| crystal | system | functional | Fermi contact hyperfine coupling a_iso of ¹⁷O [MHz] | anisotropic ¹⁷O hyperfine coupling constant b (A∥ = a + 2b) [MHz] | e²qQ/h for ¹⁷O [MHz] | ηQ | Voronoi atomic spin population ρ [electrons] | PAW-sphere p spin population of the atom [electrons] |
|---|---|---|---|---|---|---|---|---|
| monoclinic HfO₂ | In-Zr pair (In_Hf–Zr_Hf), charge 0, spin 1/2, about C1 symmetry, nucleus: O with 3 Hf at 2.16 to 2.25 Å and 1 In at 2.21 Å, 2.62 Å from the atom with the most spin | HSE06 | -1.41 | -3.96 | -1.23 | 0.04 | 0.021 | 0.019 |